Relaxed structures from a DFT study of these cases:
- H2 adsorbed on amorphous Si3N4 with 4.3 NH2 and 4.3 NH per nm², carrying the product of Mo(MeCp)(CO)2(NO) → Mo(MeCp)(CO)(NO)* + CO
- the reaction Mo(MeCp)(CO)(NO)* + H2 → Mo(MeCp)(CO)(NO)(H2) (which leaves the surface) on amorphous Si3N4 with 4.3 NH2 and 4.3 NH per nm², carrying the product of Mo(MeCp)(CO)2(NO) → Mo(MeCp)(CO)(NO)* + CO
- the reaction Mo(MeCp)(CO)(NO)* + H2 → MoH(MeCp)(CO)(NO)* + H* (with that H on an atom that held the fragment) on amorphous Si3N4 with 4.3 NH2 and 4.3 NH per nm², carrying the product of Mo(MeCp)(CO)2(NO) → Mo(MeCp)(CO)(NO)* + CO
- the reaction Mo(MeCp)(CO)(NO)* + H2 → MoH(CO)(NO)* + MeCpH on amorphous Si3N4 with 4.3 NH2 and 4.3 NH per nm², carrying the product of Mo(MeCp)(CO)2(NO) → Mo(MeCp)(CO)(NO)* + CO

They can include metastable forms and reference structures, such as a clean host or a free molecule. Learned potentials proposed many of the starting structures, and made any amorphous part.

A slab (CH29MoN47O2Si31), relaxed in r2SCAN+rVV10 with the first 39 atoms held:
111
Lattice="10.7284 0 0 0.5929 10.8538 0 0 0 30" pbc="T T F"
H 2.188 4.547 6
H 5.754 2.33 6.18
H 10.494 4.26 6.169
H 3.997 7.335 6.398
H 6.981 8.052 6.418
H 3.483 2.948 6.589
H 6.258 10.457 6.727
H 5.228 4.858 6.786
Si 1.007 4.578 6.898
H 1.956 8.568 7.009
H 10.335 1.802 7.178
N 3.734 6.919 7.282
Si 5.192 1.868 7.478
N 3.711 2.662 7.536
N 8.811 6.255 7.483
H 2.967 10.382 7.474
N 5.474 0.144 7.553
H 8.732 0.884 7.606
H 11.187 8.916 7.608
N 0.959 6.191 7.706
Si 7.428 7.49 7.714
N 8.138 0.096 7.828
Si 4.791 5.75 7.882
Si 2.231 7.385 7.867
N 10.335 8.554 8.019
N 1.193 3.546 8.276
Si 10.277 6.88 8.401
N 3.258 10.443 8.433
Si 10.619 2.415 8.501
N 6.178 6.616 8.522
Si 6.696 0.455 8.708
N 6.376 2.136 8.84
Si 2.89 3.427 8.774
Si 9.291 9.658 8.783
Si 8.696 4.95 8.914
N 7.897 8.588 8.904
N 9.094 3.269 8.985
N 3.942 4.813 9.137
N 2.371 7.853 9.543
Si 2.246 0.795 9.617
N 0.53 1.136 9.579
Si 3.478 9.267 9.635
Si 7.489 3.034 9.844
N 9.787 5.971 9.78
N 7.278 4.752 9.9
N 3.062 2.267 10.006
N 4.969 8.634 10
Si 6.625 8.931 10.019
Si 6.416 6.211 10.224
N 7.121 10.534 10.335
N 9.69 10.471 10.324
Si 3.923 5.085 10.82
N 3.376 10.553 10.811
Si 10.556 0.236 10.948
Si 1.975 7.074 11.074
N 5.005 6.273 11.231
N 6.949 7.648 11.158
N 2.297 5.344 11.255
Si 10.014 5.769 11.437
N 7.759 2.462 11.464
Si 8.444 10.29 11.495
Si 3.633 2.458 11.632
N 4.638 3.79 11.623
Si 4.782 7.939 11.647
N 0.391 7.058 11.703
N 10.499 4.13 11.799
N 0.998 9.698 11.783
N 4.698 1.249 12.214
N 3.039 7.934 12.177
N 10.451 1.385 12.277
Si 9.396 2.792 12.271
Si 1.42 4.284 12.339
N 8.97 8.831 12.346
Si 4.29 10.717 12.278
Si 10.642 8.542 12.422
Si 6.409 1.736 12.526
H 4.992 4.079 12.53
N 8.732 6.046 12.531
N 2.207 2.757 12.605
Si 7.892 7.513 12.608
N 5.187 9.303 12.668
N 7.253 0.276 12.85
H 6.14 9.584 12.875
Si 2.198 9.315 13.103
Si 1.23 1.452 13.242
H 8.537 5.276 13.169
N 2.295 0.057 13.338
H 8.123 10.843 13.776
N 6.226 2.703 13.92
N 8.97 3.29 13.871
N 1.363 5.129 13.918
N 0.824 8.486 13.936
H 6.649 3.61 14.026
H 0.419 5.455 14.122
N 7.074 7.539 14.093
H 6.26 8.109 14.278
H 5.33 2.687 14.383
H 8.304 2.732 14.392
H 9.794 3.428 14.447
Mo 2.62 7.02 14.367
H 3.208 8.749 14.426
C 4.242 6.014 14.579
H 6.952 6.654 14.564
H 1.597 4.477 14.662
N 0.732 1.901 14.834
O 5.186 5.331 14.758
H 0.506 8.852 14.824
H 10.604 1.48 15.168
H 1.446 1.781 15.543
N 2.365 6.931 16.124
O 2.224 6.958 17.3

A slab (C7H35MoN47O2Si31), relaxed in r2SCAN+rVV10 with the first 39 atoms held:
123
Lattice="10.7284 0 0 0.5929 10.8538 0 0 0 30" pbc="T T F"
H 2.188 4.547 6
H 5.754 2.33 6.18
H 10.494 4.26 6.169
H 3.997 7.335 6.398
H 6.981 8.052 6.418
H 3.483 2.948 6.589
H 6.258 10.457 6.727
H 5.228 4.858 6.786
Si 1.007 4.578 6.898
H 1.956 8.568 7.009
H 10.335 1.802 7.178
N 3.734 6.919 7.282
Si 5.192 1.868 7.478
N 3.711 2.662 7.536
N 8.811 6.255 7.483
H 2.967 10.382 7.474
N 5.474 0.144 7.553
H 8.732 0.884 7.606
H 11.187 8.916 7.608
N 0.959 6.191 7.706
Si 7.428 7.49 7.714
N 8.138 0.096 7.828
Si 4.791 5.75 7.882
Si 2.231 7.385 7.867
N 10.335 8.554 8.019
N 1.193 3.546 8.276
Si 10.277 6.88 8.401
N 3.258 10.443 8.433
Si 10.619 2.415 8.501
N 6.178 6.616 8.522
Si 6.696 0.455 8.708
N 6.376 2.136 8.84
Si 2.89 3.427 8.774
Si 9.291 9.658 8.783
Si 8.696 4.95 8.914
N 7.897 8.588 8.904
N 9.094 3.269 8.985
N 3.942 4.813 9.137
N 2.371 7.853 9.543
Si 2.248 0.793 9.615
N 0.528 1.137 9.568
Si 3.478 9.26 9.638
Si 7.493 3.032 9.847
N 9.788 5.974 9.783
N 7.279 4.751 9.902
N 3.064 2.26 9.999
N 4.982 8.647 9.986
Si 6.629 8.936 10.011
Si 6.411 6.205 10.218
N 7.108 10.536 10.343
N 9.653 10.502 10.314
Si 3.929 5.072 10.826
N 3.378 10.555 10.82
Si 10.514 0.279 10.912
Si 2.019 7.051 11.098
N 4.999 6.274 11.219
N 6.935 7.649 11.159
N 2.312 5.327 11.287
Si 10.043 5.748 11.437
N 7.779 2.462 11.464
Si 8.431 10.293 11.505
Si 3.642 2.446 11.624
N 4.651 3.77 11.596
Si 4.809 7.946 11.626
N 0.421 7.036 11.719
N 0.934 9.704 11.687
N 10.517 4.115 11.791
N 3.092 8.014 12.115
N 4.714 1.247 12.225
N 10.459 1.368 12.28
Si 9.42 2.792 12.276
N 8.979 8.813 12.337
Si 4.328 10.706 12.282
Si 1.436 4.264 12.403
Si 10.642 8.521 12.394
Si 6.429 1.738 12.528
H 5.091 3.997 12.484
N 8.767 6.05 12.535
N 2.221 2.71 12.6
Si 7.889 7.493 12.59
N 5.219 9.29 12.692
Si 2.174 9.345 12.817
N 7.245 0.264 12.865
H 6.176 9.582 12.878
H 8.486 5.277 13.131
Si 1.244 1.416 13.254
N 2.9 10.83 13.34
H 7.661 0.111 13.779
N 6.206 2.814 13.827
N 9.007 3.241 13.898
N 0.973 8.523 13.871
N 1.4 4.989 13.979
N 6.947 7.396 14.001
H 1.283 7.563 14.028
H 6.943 3.417 14.161
H 0.581 5.541 14.206
H 6.223 8.056 14.236
H 9.832 3.586 14.379
H 8.637 2.489 14.472
H 5.48 2.637 14.502
H 1.547 4.322 14.726
N 0.772 1.866 14.843
H 7.405 7.043 14.83
H 10.634 1.469 15.184
H 1.489 1.724 15.543
O 8.599 0.464 15.566
H 3.341 8.071 15.696
N 9.951 10.379 15.664
Mo 11.102 9.047 15.945
C 9.697 7.731 16.11
O 8.89 6.933 16.4
H 3.003 10.63 16.37
C 2.671 8.437 16.463
C 2.476 9.795 16.803
H 1.734 6.564 17.215
C 1.808 7.641 17.246
C 1.458 9.837 17.806
C 1.038 8.504 18.099
H 1.086 10.725 18.296
H 10.293 7.183 18.928
C 10.859 8.073 19.203
H 10.147 8.859 19.453
H 0.706 7.841 20.104

A slab (CH29MoN47O2Si31), relaxed in r2SCAN+rVV10 with the first 39 atoms held:
111
Lattice="10.7284 0 0 0.5929 10.8538 0 0 0 30" pbc="T T F"
H 2.188 4.547 6
H 5.754 2.33 6.18
H 10.494 4.26 6.169
H 3.997 7.335 6.398
H 6.981 8.052 6.418
H 3.483 2.948 6.589
H 6.258 10.457 6.727
H 5.228 4.858 6.786
Si 1.007 4.578 6.898
H 1.956 8.568 7.009
H 10.335 1.802 7.178
N 3.734 6.919 7.282
Si 5.192 1.868 7.478
N 3.711 2.662 7.536
N 8.811 6.255 7.483
H 2.967 10.382 7.474
N 5.474 0.144 7.553
H 8.732 0.884 7.606
H 11.187 8.916 7.608
N 0.959 6.191 7.706
Si 7.428 7.49 7.714
N 8.138 0.096 7.828
Si 4.791 5.75 7.882
Si 2.231 7.385 7.867
N 10.335 8.554 8.019
N 1.193 3.546 8.276
Si 10.277 6.88 8.401
N 3.258 10.443 8.433
Si 10.619 2.415 8.501
N 6.178 6.616 8.522
Si 6.696 0.455 8.708
N 6.376 2.136 8.84
Si 2.89 3.427 8.774
Si 9.291 9.658 8.783
Si 8.696 4.95 8.914
N 7.897 8.588 8.904
N 9.094 3.269 8.985
N 3.942 4.813 9.137
N 2.371 7.853 9.543
Si 2.261 0.795 9.612
N 0.54 1.141 9.554
Si 3.48 9.258 9.632
Si 7.494 3.03 9.85
N 9.792 5.982 9.789
N 7.28 4.75 9.904
N 3.069 2.264 10.003
N 4.979 8.637 9.978
Si 6.626 8.933 10.01
Si 6.405 6.201 10.218
N 7.1 10.536 10.339
N 9.643 10.531 10.299
Si 3.921 5.069 10.828
N 3.407 10.558 10.807
Si 10.518 0.278 10.879
Si 2.014 7.055 11.111
N 4.992 6.27 11.218
N 6.921 7.644 11.157
N 2.306 5.326 11.301
Si 10.046 5.76 11.446
N 7.782 2.46 11.472
Si 8.426 10.314 11.491
Si 3.649 2.439 11.632
N 4.635 3.775 11.613
Si 4.807 7.942 11.621
N 0.962 9.69 11.596
N 10.513 4.117 11.783
N 0.427 7.044 11.77
N 3.086 8.01 12.13
N 4.737 1.251 12.229
N 10.459 1.355 12.258
Si 9.426 2.788 12.284
N 8.973 8.822 12.278
Si 4.359 10.705 12.264
Si 1.421 4.236 12.393
Si 10.639 8.562 12.366
H 5.089 3.99 12.5
N 8.765 6.064 12.532
Si 6.447 1.751 12.554
N 2.206 2.686 12.598
Si 7.885 7.506 12.581
N 5.229 9.285 12.676
Si 2.174 9.363 12.787
N 7.291 0.288 12.878
H 6.185 9.547 12.893
H 8.457 5.294 13.117
Si 1.256 1.363 13.216
N 2.932 10.824 13.303
N 6.205 2.861 13.823
H 8.14 10.805 13.804
N 9.08 3.265 13.901
N 0.867 8.831 13.872
N 1.269 4.799 14.02
N 6.967 7.432 14.004
H 6.98 3.419 14.15
H 0.812 5.688 14.168
H 6.174 8.026 14.188
H 9.811 3.831 14.318
H 1.015 8.058 14.514
H 5.613 2.572 14.588
H 8.668 2.645 14.59
H 2.084 4.735 14.614
N 0.706 1.369 14.864
H 7.488 7.28 14.861
H 0.156 2.158 15.179
Mo 10.494 10.401 15.242
H 1.446 1.202 15.537
C 9.421 8.918 15.828
N 8.749 0.699 15.928
O 7.932 1.521 16.253
O 8.849 7.996 16.272
H 0.574 10.213 16.701

A slab (C7H37MoN47O2Si31), relaxed in r2SCAN+rVV10 with the first 39 atoms held:
125
Lattice="10.7284 0 0 0.5929 10.8538 0 0 0 30" pbc="T T F"
H 2.188 4.547 6
H 5.754 2.33 6.18
H 10.494 4.26 6.169
H 3.997 7.335 6.398
H 6.981 8.052 6.418
H 3.483 2.948 6.589
H 6.258 10.457 6.727
H 5.228 4.858 6.786
Si 1.007 4.578 6.898
H 1.956 8.568 7.009
H 10.335 1.802 7.178
N 3.734 6.919 7.282
Si 5.192 1.868 7.478
N 3.711 2.662 7.536
N 8.811 6.255 7.483
H 2.967 10.382 7.474
N 5.474 0.144 7.553
H 8.732 0.884 7.606
H 11.187 8.916 7.608
N 0.959 6.191 7.706
Si 7.428 7.49 7.714
N 8.138 0.096 7.828
Si 4.791 5.75 7.882
Si 2.231 7.385 7.867
N 10.335 8.554 8.019
N 1.193 3.546 8.276
Si 10.277 6.88 8.401
N 3.258 10.443 8.433
Si 10.619 2.415 8.501
N 6.178 6.616 8.522
Si 6.696 0.455 8.708
N 6.376 2.136 8.84
Si 2.89 3.427 8.774
Si 9.291 9.658 8.783
Si 8.696 4.95 8.914
N 7.897 8.588 8.904
N 9.094 3.269 8.985
N 3.942 4.813 9.137
N 2.371 7.853 9.543
Si 2.25 0.793 9.616
N 0.531 1.141 9.566
Si 3.478 9.261 9.637
N 9.789 5.972 9.784
Si 7.495 3.03 9.851
N 7.281 4.751 9.906
N 3.071 2.257 9.993
N 4.98 8.644 9.986
Si 6.627 8.937 10.01
Si 6.41 6.205 10.219
N 7.104 10.536 10.34
N 9.65 10.515 10.311
Si 3.934 5.069 10.827
N 3.381 10.554 10.819
Si 10.515 0.285 10.911
Si 2.017 7.051 11.096
N 4.999 6.273 11.222
N 6.928 7.652 11.162
N 2.319 5.327 11.302
Si 10.037 5.752 11.44
N 7.782 2.458 11.469
Si 8.428 10.301 11.499
Si 3.648 2.444 11.617
N 4.66 3.766 11.59
Si 4.809 7.947 11.627
N 0.418 7.039 11.715
N 0.935 9.696 11.655
N 10.506 4.119 11.808
N 3.088 8.007 12.121
N 4.711 1.244 12.227
N 10.472 1.36 12.288
Si 9.426 2.774 12.294
N 8.976 8.818 12.321
Si 4.321 10.706 12.289
Si 1.424 4.247 12.385
Si 10.636 8.531 12.373
Si 6.426 1.736 12.534
H 5.108 3.982 12.479
N 8.766 6.059 12.542
N 2.221 2.714 12.575
Si 7.887 7.503 12.59
N 5.213 9.289 12.696
Si 2.165 9.348 12.798
N 7.238 0.26 12.865
H 6.17 9.586 12.875
H 8.442 5.279 13.105
Si 1.273 1.427 13.285
N 2.886 10.818 13.335
H 7.655 0.109 13.779
N 6.201 2.819 13.829
N 9.011 3.219 13.916
N 0.95 8.557 13.86
N 1.276 4.863 14.005
N 6.958 7.414 14.01
H 1.24 7.6 14.046
H 6.987 3.345 14.187
H 0.601 5.595 14.183
H 6.241 8.081 14.249
H 9.779 3.709 14.361
H 8.763 2.441 14.522
H 5.51 2.593 14.528
H 2.123 5.034 14.532
H 7.43 7.076 14.838
N 0.975 1.888 14.896
H 0.929 2.888 15.053
H 0.284 1.394 15.44
O 8.51 0.515 15.557
H 3.403 8.444 15.641
N 9.905 10.466 15.628
Mo 11.101 9.173 15.922
C 9.72 7.836 16.144
H 2.251 0.116 16.303
C 2.71 8.751 16.414
O 8.918 7.043 16.455
C 2.42 10.088 16.757
H 9.375 2.414 17.16
H 1.93 6.807 17.191
C 1.915 7.887 17.205
H 9.839 2.924 17.44
C 1.412 10.05 17.772
C 1.094 8.691 18.069
H 0.384 0.055 18.262
H 10.473 7.257 18.922
C 10.963 8.195 19.184
H 10.189 8.92 19.433
H 0.836 8.022 20.082

A slab (C7H37MoN47O2Si31), relaxed in r2SCAN+rVV10 with the first 39 atoms held:
125
Lattice="10.7284 0 0 0.5929 10.8538 0 0 0 30" pbc="T T F"
H 2.188 4.547 6
H 5.754 2.33 6.18
H 10.494 4.26 6.169
H 3.997 7.335 6.398
H 6.981 8.052 6.418
H 3.483 2.948 6.589
H 6.258 10.457 6.727
H 5.228 4.858 6.786
Si 1.007 4.578 6.898
H 1.956 8.568 7.009
H 10.335 1.802 7.178
N 3.734 6.919 7.282
Si 5.192 1.868 7.478
N 3.711 2.662 7.536
N 8.811 6.255 7.483
H 2.967 10.382 7.474
N 5.474 0.144 7.553
H 8.732 0.884 7.606
H 11.187 8.916 7.608
N 0.959 6.191 7.706
Si 7.428 7.49 7.714
N 8.138 0.096 7.828
Si 4.791 5.75 7.882
Si 2.231 7.385 7.867
N 10.335 8.554 8.019
N 1.193 3.546 8.276
Si 10.277 6.88 8.401
N 3.258 10.443 8.433
Si 10.619 2.415 8.501
N 6.178 6.616 8.522
Si 6.696 0.455 8.708
N 6.376 2.136 8.84
Si 2.89 3.427 8.774
Si 9.291 9.658 8.783
Si 8.696 4.95 8.914
N 7.897 8.588 8.904
N 9.094 3.269 8.985
N 3.942 4.813 9.137
N 2.371 7.853 9.543
Si 2.248 0.793 9.615
N 0.528 1.137 9.568
Si 3.478 9.26 9.638
Si 7.493 3.032 9.847
N 9.788 5.974 9.783
N 7.279 4.751 9.902
N 3.064 2.26 9.999
N 4.982 8.647 9.987
Si 6.629 8.936 10.012
Si 6.411 6.205 10.219
N 7.108 10.536 10.343
N 9.653 10.503 10.314
Si 3.929 5.072 10.826
N 3.378 10.555 10.819
Si 10.514 0.279 10.912
Si 2.019 7.05 11.097
N 5 6.274 11.219
N 6.935 7.65 11.16
N 2.312 5.326 11.286
Si 10.042 5.748 11.436
N 7.78 2.462 11.465
Si 8.431 10.293 11.505
Si 3.643 2.446 11.624
N 4.652 3.77 11.595
Si 4.808 7.947 11.627
N 0.42 7.036 11.717
N 0.934 9.704 11.685
N 10.517 4.115 11.791
N 3.091 8.013 12.114
N 4.714 1.247 12.225
N 10.46 1.368 12.281
Si 9.42 2.792 12.276
N 8.98 8.814 12.336
Si 4.328 10.706 12.282
Si 1.436 4.265 12.403
Si 10.642 8.521 12.39
Si 6.429 1.738 12.529
H 5.092 3.997 12.484
N 8.768 6.05 12.536
N 2.222 2.711 12.601
Si 7.89 7.494 12.591
N 5.216 9.29 12.695
Si 2.174 9.345 12.815
N 7.244 0.264 12.866
H 6.173 9.581 12.881
H 8.486 5.277 13.132
Si 1.244 1.418 13.254
N 2.898 10.83 13.338
H 7.665 0.115 13.778
N 6.206 2.815 13.827
N 9.008 3.239 13.899
N 0.974 8.52 13.867
N 1.397 4.996 13.977
N 6.952 7.399 14.005
H 1.283 7.559 14.021
H 6.945 3.415 14.162
H 0.569 5.534 14.206
H 6.227 8.058 14.24
H 9.834 3.581 14.38
H 8.639 2.485 14.471
H 5.482 2.636 14.504
H 1.56 4.336 14.727
N 0.775 1.872 14.843
H 7.415 7.051 14.834
H 10.645 1.467 15.193
H 1.498 1.741 15.539
O 8.594 0.456 15.554
N 9.955 10.376 15.65
H 3.34 8.033 15.683
Mo 11.112 9.052 15.936
C 9.711 7.732 16.112
H 3.041 10.606 16.307
O 8.904 6.938 16.409
C 2.68 8.423 16.447
C 2.505 9.79 16.763
H 1.723 6.577 17.24
C 1.813 7.653 17.251
C 1.497 9.864 17.774
H 8.311 0.501 18.132
C 1.061 8.541 18.095
H 1.138 10.765 18.25
H 8.303 0.61 18.867
H 10.307 7.251 18.953
C 10.88 8.143 19.209
H 10.175 8.94 19.441
H 0.726 7.926 20.115

A slab (C7H35MoN47O2Si31), relaxed in r2SCAN+rVV10 with the first 39 atoms held:
123
Lattice="10.7284 0 0 0.5929 10.8538 0 0 0 30" pbc="T T F"
H 2.188 4.547 6
H 5.754 2.33 6.18
H 10.494 4.26 6.169
H 3.997 7.335 6.398
H 6.981 8.052 6.418
H 3.483 2.948 6.589
H 6.258 10.457 6.727
H 5.228 4.858 6.786
Si 1.007 4.578 6.898
H 1.956 8.568 7.009
H 10.335 1.802 7.178
N 3.734 6.919 7.282
Si 5.192 1.868 7.478
N 3.711 2.662 7.536
N 8.811 6.255 7.483
H 2.967 10.382 7.474
N 5.474 0.144 7.553
H 8.732 0.884 7.606
H 11.187 8.916 7.608
N 0.959 6.191 7.706
Si 7.428 7.49 7.714
N 8.138 0.096 7.828
Si 4.791 5.75 7.882
Si 2.231 7.385 7.867
N 10.335 8.554 8.019
N 1.193 3.546 8.276
Si 10.277 6.88 8.401
N 3.258 10.443 8.433
Si 10.619 2.415 8.501
N 6.178 6.616 8.522
Si 6.696 0.455 8.708
N 6.376 2.136 8.84
Si 2.89 3.427 8.774
Si 9.291 9.658 8.783
Si 8.696 4.95 8.914
N 7.897 8.588 8.904
N 9.094 3.269 8.985
N 3.942 4.813 9.137
N 2.371 7.853 9.543
Si 2.248 0.793 9.615
N 0.528 1.137 9.568
Si 3.478 9.26 9.638
Si 7.493 3.032 9.847
N 9.788 5.974 9.783
N 7.279 4.751 9.902
N 3.064 2.26 9.999
N 4.982 8.647 9.987
Si 6.629 8.936 10.012
Si 6.411 6.205 10.219
N 7.108 10.536 10.343
N 9.653 10.503 10.314
Si 3.929 5.072 10.826
N 3.378 10.555 10.82
Si 10.514 0.279 10.912
Si 2.019 7.05 11.097
N 4.999 6.274 11.219
N 6.935 7.65 11.16
N 2.312 5.326 11.287
Si 10.042 5.748 11.436
N 7.78 2.462 11.464
Si 8.431 10.293 11.505
Si 3.642 2.446 11.624
N 4.651 3.77 11.596
Si 4.808 7.947 11.626
N 0.421 7.035 11.718
N 0.934 9.704 11.685
N 10.517 4.115 11.79
N 3.091 8.014 12.114
N 4.714 1.247 12.225
N 10.459 1.368 12.28
Si 9.42 2.792 12.276
N 8.98 8.813 12.336
Si 4.328 10.706 12.282
Si 1.437 4.263 12.402
Si 10.642 8.521 12.391
Si 6.429 1.738 12.529
H 5.092 3.997 12.484
N 8.768 6.05 12.535
N 2.221 2.709 12.6
Si 7.889 7.493 12.591
N 5.217 9.29 12.694
Si 2.173 9.345 12.816
N 7.245 0.264 12.866
H 6.174 9.582 12.88
H 8.485 5.277 13.131
Si 1.243 1.417 13.254
N 2.899 10.83 13.339
H 7.664 0.112 13.779
N 6.206 2.815 13.827
N 9.007 3.241 13.898
N 0.973 8.522 13.869
N 1.401 4.988 13.979
N 6.951 7.398 14.003
H 1.283 7.562 14.024
H 6.945 3.416 14.161
H 0.584 5.543 14.205
H 6.226 8.057 14.238
H 9.831 3.591 14.378
H 8.641 2.488 14.473
H 5.481 2.638 14.503
H 1.542 4.319 14.726
N 0.773 1.868 14.844
H 7.412 7.049 14.833
H 10.633 1.475 15.184
H 1.488 1.72 15.544
O 8.604 0.465 15.565
H 3.339 8.039 15.684
N 9.956 10.38 15.659
Mo 11.11 9.051 15.941
C 9.704 7.736 16.119
H 3.033 10.61 16.317
O 8.895 6.944 16.414
C 2.679 8.425 16.45
C 2.501 9.79 16.771
H 1.728 6.573 17.238
C 1.814 7.65 17.252
C 1.491 9.858 17.781
C 1.06 8.533 18.098
H 1.131 10.757 18.261
H 10.311 7.236 18.956
C 10.882 8.129 19.213
H 10.174 8.923 19.449
H 0.73 7.911 20.117

A molecule (C7H9MoNO2), relaxed in r2SCAN+rVV10:
20
C7H9MoNO2
Mo -0.411 0.971 0.255
C 0.764 -0.313 -1.369
C 0.761 -1.089 -0.177
C 1.967 -1.565 0.565
C -0.588 -1.393 0.135
C -1.425 -0.801 -0.862
C -0.585 -0.14 -1.793
H 1.643 0.065 -1.868
H 2.802 -0.875 0.451
H 2.282 -2.538 0.178
H 1.76 -1.685 1.628
H -0.922 -1.984 0.975
H -2.5 -0.871 -0.913
H -0.91 0.406 -2.665
C -1.97 1.294 1.411
O -2.914 1.447 2.055
N -0.466 2.661 -0.36
O -0.518 3.723 -0.864
H 0.973 1.34 1.329
H 0.256 1.347 1.89
